With r²SCAN, we obtain for ordered Mg₁.₅Zn₃.₅Au in R3̄m, No. 166 an elastic shear modulus of 44.1 GPa, a modulus of elasticity in tension of 113 GPa, a negative ratio of transverse to axial strain of 0.29, a ρ of 7.78 g/cc, a bulk modulus (K) of 88.2 GPa and an elastic anisotropy index Aᵁ of 0.16.
Calculations on SnZrSc in P4/nmm, No. 129 with r²SCAN yield an elastic shear modulus of 35.3 GPa, a modulus of elasticity in tension of 92.8 GPa, a negative ratio of transverse to axial strain of 0.32, a ρ of 5.93 g/cc, a bulk modulus (K) of 83.3 GPa and an elastic anisotropy index Aᵁ of 1.8.
With r²SCAN, we obtain for Zn₃Rh₂Ca₄ in C2/m, No. 12 an elastic shear modulus of 21.5 GPa, a modulus of elasticity in tension of 55.7 GPa, a negative ratio of transverse to axial strain of 0.29, a ρ of 4.46 g/cc, a bulk modulus (K) of 43.7 GPa and an elastic anisotropy index Aᵁ of 0.69.
Calculations on Ga₃Au₄Ca₂Ge in P4̄m2, No. 115 with r²SCAN yield an elastic shear modulus of 20.2 GPa, a modulus of elasticity in tension of 56.0 GPa, a negative ratio of transverse to axial strain of 0.39, a ρ of 9.37 g/cc, a bulk modulus (K) of 82.0 GPa and an elastic anisotropy index Aᵁ of 0.34.
With r2SCAN+U, we obtain for Ti₅Fe₇O₁₈ in P1, No. 1 an elastic shear modulus of 70.9 GPa, a modulus of elasticity in tension of 189 GPa, a negative ratio of transverse to axial strain of 0.33, a ρ of 4.83 g/cc, a bulk modulus (K) of 187 GPa and an elastic anisotropy index Aᵁ of 0.18.
With r²SCAN, we obtain for Ni₅LaB₂ in Immm, No. 71 an elastic shear modulus of 75.3 GPa, a modulus of elasticity in tension of 196 GPa, a negative ratio of transverse to axial strain of 0.30, a ρ of 8.08 g/cc, a bulk modulus (K) of 166 GPa and an elastic anisotropy index Aᵁ of 0.57.
Calculations on PtBaSb₂ in P2/m, No. 10 with r2SCAN+rVV10 yield an elastic shear modulus of 25.9 GPa, a modulus of elasticity in tension of 66.6 GPa, a negative ratio of transverse to axial strain of 0.29, a ρ of 8.25 g/cc, a bulk modulus (K) of 46.6 GPa and an elastic anisotropy index Aᵁ of 5.1.
Calculations on Ga₂Sm in P6/mmm, No. 191 with r²SCAN yield an elastic shear modulus of 63.6 GPa, a modulus of elasticity in tension of 151 GPa, a negative ratio of transverse to axial strain of 0.19, a ρ of 7.39 g/cc, a bulk modulus (K) of 78.0 GPa and an elastic anisotropy index Aᵁ of 0.15.
With r²SCAN, we obtain for IrGaYO₆ in P3̄1c, No. 163 an elastic shear modulus of 69.5 GPa, a modulus of elasticity in tension of 183 GPa, a negative ratio of transverse to axial strain of 0.31, a ρ of 6.79 g/cc, a bulk modulus (K) of 157 GPa and an elastic anisotropy index Aᵁ of 0.57.
Calculations on SrMgSn(PO4)2 in P-1 with r²SCAN yield an elastic shear modulus of 23.0 GPa, a modulus of elasticity in tension of 56.7 GPa, a negative ratio of transverse to axial strain of 0.23, a ρ of 3.67 g/cc, a bulk modulus (K) of 28.5 GPa and an elastic anisotropy index Aᵁ of 2.1.
With r²SCAN, we obtain for Bi₂PtSc₆ in P6̄2m, No. 189 an elastic shear modulus of 39.5 GPa, a modulus of elasticity in tension of 101 GPa, a negative ratio of transverse to axial strain of 0.28, a ρ of 6.94 g/cc, a bulk modulus (K) of 75.1 GPa and an elastic anisotropy index Aᵁ of 0.26.
With r²SCAN, we obtain for Mg3AgGa2 in P4/mmm an elastic shear modulus of 19.9 GPa, a modulus of elasticity in tension of 53.7 GPa, a negative ratio of transverse to axial strain of 0.35, a ρ of 4.80 g/cc, a bulk modulus (K) of 58.8 GPa and an elastic anisotropy index Aᵁ of 1.8.
Calculations on AlNbB₄ in P6/mmm, No. 191 with r²SCAN yield an elastic shear modulus of 186 GPa, a modulus of elasticity in tension of 441 GPa, a negative ratio of transverse to axial strain of 0.19, a ρ of 5.10 g/cc, a bulk modulus (K) of 230 GPa and an elastic anisotropy index Aᵁ of 1.2.
Calculations on V₂InO₆ in P1̄, No. 2 with r2SCAN+U yield an elastic shear modulus of 68.0 GPa, a modulus of elasticity in tension of 176 GPa, a negative ratio of transverse to axial strain of 0.29, a ρ of 5.04 g/cc, a bulk modulus (K) of 137 GPa and an elastic anisotropy index Aᵁ of 0.47.
With r2SCAN+rVV10, we obtain for ZrLa₃O in Pm3̄m, No. 221 an elastic shear modulus of 30.4 GPa, a modulus of elasticity in tension of 79.1 GPa, a negative ratio of transverse to axial strain of 0.30, a ρ of 6.69 g/cc, a bulk modulus (K) of 66.0 GPa and an elastic anisotropy index Aᵁ of 0.12.
With r2SCAN+rVV10, we obtain for C₂H₁₂GaN₂O₁₁P₃ in Cc, No. 9 an elastic shear modulus of 22.1 GPa, a modulus of elasticity in tension of 57.3 GPa, a negative ratio of transverse to axial strain of 0.30, a ρ of 2.39 g/cc, a bulk modulus (K) of 41.9 GPa and an elastic anisotropy index Aᵁ of 1.2.